| crystal | case | functional | remark | result |
|---|---|---|---|---|
| Mn_n cluster (n = 4) on a clean wurtzite ZnO(10-10) slab | lowest form found, unreacted with the surface | DFT-PBEsol | the same calculation in r2SCAN+rVV10 missed its lab check; the intact adatom is only metastable; rests on an intact structure that is metastable against reacting with the surface | Eb/n relative to isolated adatoms (positive = attractive) 0.24 eV; detachment energy of one atom to an isolated adatom 0.65 eV |
| Re_4 on the (101) surface of α-cristobalite SiO2 bearing 4.9 F atoms per nm² | lowest form found, unreacted with the surface | r²SCAN+rVV10 | this method missed its lab check; rests on an intact structure that is metastable against reacting with the surface | Eb/n relative to isolated adatoms (positive = attractive) 3.04 eV; detachment energy of one atom to an isolated adatom 5.17 eV; E/atom above the bulk metal 4.74 eV; per-atom atomisation energy of the adsorbed cluster into gas-phase atoms, leaving the clean slab 3.22 eV; E_2 + E_2 − EN (adsorbed clusters, N the total number of atoms) 5.48 eV |
| Mg2/Mo(110) | lowest form found, unreacted with the surface | DFT-PBEsol | the same calculation in r2SCAN+rVV10 missed its lab check | Eb/n relative to isolated adatoms (positive = attractive) 0.04 eV; detachment energy of one atom to an isolated adatom 0.08 eV; E/atom above the bulk metal -0.54 eV; per-atom atomisation energy of the adsorbed cluster into gas-phase atoms, leaving the clean slab 2.26 eV |
| a 3-atom Mg cluster on bare AlN(10-10) | lowest form found, unreacted with the surface | DFT-PBEsol | the same calculation in r2SCAN+rVV10 missed its lab check | Eb/n relative to isolated adatoms (positive = attractive) 0.02 eV; E/atom above the bulk metal 0.26 eV; per-atom atomisation energy of the adsorbed cluster into gas-phase atoms, leaving the clean slab 1.46 eV |
| Mg_4 cluster on the clean TiC(100) surface | lowest form found, unreacted with the surface | DFT-PBEsol | the same calculation in r2SCAN+rVV10 missed its lab check; a much lower form may have been missed | Eb/n relative to isolated adatoms (positive = attractive) 0.60 eV; detachment energy of one atom to an isolated adatom 0.97 eV; E/atom above the bulk metal 0.14 eV; per-atom atomisation energy of the adsorbed cluster into gas-phase atoms, leaving the clean slab 1.58 eV; E_2 + E_2 − EN (adsorbed clusters, N the total number of atoms) 0.97 eV |
| a 2-atom Co cluster on Si(111), with one H on each top Si atom | lowest form found, including any reaction with the surface | HSE06+D3(BJ)//r²SCAN+rVV10 | the same calculation in r2SCAN+rVV10 missed its lab check; an atom lies within the surface; the lowest form lies wholly beneath the top layer; it reacts with the surface, and a lower structure may well be missing | Eb/n relative to isolated adatoms (positive = attractive) 0.10 eV; per-atom atomisation energy of the adsorbed cluster into gas-phase atoms, leaving the clean slab 2.30 eV |
| Rh_2 on bare La2O3(0001) (hexagonal phase) | lowest form found, unreacted with the surface | rev-vdW-DF2 | the same calculation in r2SCAN+rVV10 missed its lab check | Eb/n relative to isolated adatoms (positive = attractive) 0.52 eV; detachment energy of one atom to an isolated adatom 1.04 eV; E/atom above the bulk metal 2.91 eV; per-atom atomisation energy of the adsorbed cluster into gas-phase atoms, leaving the clean slab 3.20 eV |
| Ir cluster of 2 atoms on the hydroxylated α-Al2O3(0001) surface, with 15.3 bridging OH per nm² | lowest form found, unreacted with the surface | r²SCAN+rVV10 | this method missed its lab check; the intact adatom is only metastable | Eb/n relative to isolated adatoms (positive = attractive) 1.64 eV; detachment energy of one atom to an isolated adatom 3.28 eV |
| Pt_6 cluster on monolayer MoSe2 | lowest form found, unreacted with the surface | HSE06+D3(BJ)//r²SCAN+rVV10 | the same calculation in r2SCAN+rVV10 missed its lab check; the program warned about an electronic state | Eb/n relative to isolated adatoms (positive = attractive) 0.79 eV; per-atom atomisation energy of the adsorbed cluster into gas-phase atoms, leaving the clean slab 3.74 eV; E_4 + E_2 − EN (adsorbed clusters, N the total number of atoms) 1.95 eV |
| 5-atom Mo nanocluster on adsorbate-free beta-Si3N4(0001) | lowest form found, unreacted with the surface | rev-vdW-DF2 | the same calculation in r2SCAN+rVV10 missed its lab check; an atom lies within the surface; the intact adatom is only metastable; the surface is metastable, as it has a lower form | Eb/n relative to isolated adatoms (positive = attractive) -0.03 eV; detachment energy of one atom to an isolated adatom -0.73 eV |
| Pd_2 cluster on the clean RuAl(110) surface | lowest form found, unreacted with the surface | r²SCAN+rVV10 | this method missed its lab check; the program warned about an electronic state; the slab's magnetism may be an artefact | Eb/n relative to isolated adatoms (positive = attractive) 0.04 eV; detachment energy of one atom to an isolated adatom 0.09 eV; per-atom atomisation energy of the adsorbed cluster into gas-phase atoms, leaving the clean slab 4.35 eV |
| a 2-atom Mg cluster on bare monoclinic HfO2(-111) | lowest form found, unreacted with the surface | DFT-PBEsol | the same calculation in r2SCAN+rVV10 missed its lab check; rests on an intact structure that is metastable against reacting with the surface | Eb/n relative to isolated adatoms (positive = attractive) 0.04 eV; detachment energy of one atom to an isolated adatom 0.07 eV |